{"formula": "loss of one H atom from adsorbed CH₃C(CH)OH to the Rh(111) surface, leaving CH₂C(CH)OH* and H*", "xc": "harmonic transition-state theory on rev-vdW-DF2", "remark": "this method missed its lab check on barriers", "200 °C forward rate constant, log10(k/s⁻¹)": 8.2, "300 °C forward rate constant, log10(k/s⁻¹)": 9.0, "400 °C forward rate constant, log10(k/s⁻¹)": 9.6, "log10 of the reverse rate constant in s⁻¹ at 300 °C, per site at unit coverages": 6.5}
{"formula": "gas-phase dissociative ionization e⁻ + Co(OMe) → Co + OCH3⁺ (rearranged) + 2 e⁻", "xc": "PBE0-D3(BJ)//ωB97X-D3(BJ)", "remark": "not checked against measurements; a ground state's spin is unsure", "thermodynamic threshold energy at 0 K [eV]": 10.15}
{"formula": "RuAl", "sg": "Pm-3m", "case": "Ge on Ru's site at the antiphase boundary on (112), with a shift of 1/2[11-1], after sliding sideways from the ideal structure", "xc": "DFT-r2SCAN", "net atomic charge of Ge from Bader analysis, site nearest the fault plane [e]": -0.49, "d_min(Ge–X) at the site nearest the fault plane, X = any neighboring atom [angstrom]": 2.514, "QTAIM charge of Ge at a site remote from the fault [e]": -0.88, "shortest bond length of Ge in the bulk-like region away from the fault [angstrom]": 2.704, "ΔV_rel at a site remote from the fault plane [Å^3]": 3.2}
{"formula": "F⁺ fragment ion production via e⁻ + ReF₂ → ReF + F⁺ + 2e⁻ in the gas phase", "xc": "ωB97M-V//ωB97X-D3(BJ)", "remark": "not checked against measurements; a ground state's spin is unsure", "thermodynamic threshold energy at 0 K [eV]": 22.55}
{"formula": "interstitial O near the interfaces of the HfO₂/SiO₂/Si(001) structure", "case": "within the amorphous SiO₂ layer, 1.1 Å from its boundary with the upper (001) face of Si (interface 1), q = 0: bound to 2 Si, q = -2: bound to 2 Si", "xc": "DFT-HSE06", "remark": "one site in one model; its depth differs with its charge", "net spin moment of the cell at charge -1 [Bohr magnetons]": 1, "O–Si bond length, the shortest bond of the O atom, in charge state -1 [angstrom]": 1.616, "IAO charge of the O atom, charge state -1 [e]": -0.85, "largest local magnetic moment by Hirshfeld analysis, on O, charge state -1 [Bohr magnetons]": 0.67}
{"formula": "amorphous InGaZnO₄ cooled from the melt at 3 K/ps", "case": "O atom (bonded to 2 Ga and 2 Zn at 1.87 to 2.11 Å), undefected host, quenched structure no. 1", "xc": "HSE06 on r²SCAN geometries", "remark": "such values missed their lab check; a learned potential made the glass", "¹⁷O C_Q [MHz]": 4.97}
{"formula": "the aqueous reaction HF + Si(OH)3(OSi(OSiH3)3) → SiF(OH)3 + Si(OH)(OSiH3)3", "case": "undissociated molecules at 1 mol/L in pure water, no explicit solvent", "xc": "ωB97M-V/C-PCM//B3LYP-D4", "remark": "checked against only a few measurements", "Gibbs free energy of reaction at 25 °C [kJ/mol]": -28.4}
{"formula": "the CsCl-type RuAl(110) / about 10 Å of melt-quenched TiN / CsCl-type RuAl(110) junction", "case": "the lowest in energy of 3 small samples, listed from the bottom up, close-packed rows parallel", "xc": "LAK + Landauer transport", "remark": "the same calculation in r2SCAN missed its lab check on sharp joins of pure metals; a learned potential made the glass", "resistance–area product (RA) [fΩ m²]": 5.80, "mean probability of electron backscattering at the interface [%]": 88.7, "Landauer–Büttiker conductance per unit area [×10¹⁵ S/m²]": 0.1529}